When a Si atom (in C6H18N3Si; bonded to 3 N, and to O of the surface) of the adsorbed product of the step O-H* + SiH(NMe2)3 → O-Si(NMe2)3* + H2 on α-cristobalite SiO2(101) with 4.9 single silanols per nm² (coverage 0.61 per nm²) is calculated with r2SCAN ΔSCF on r2SCAN+rVV10 geometries (remark: not checked against measurements; the product may have lower forms), the core-level Si 2p3/2 binding-energy shift (relative to Si bonded to H and 3 N in gaseous SiH(NMe2)3) is 0.88 eV, the initial-state part of the Si 2p3/2 shift (relative to Si bonded to H and 3 N in gaseous SiH(NMe2)3) is 1.40 eV and the final-state (screening) part of the Si 2p3/2 shift (relative to Si bonded to H and 3 N in gaseous SiH(NMe2)3) is -0.52 eV.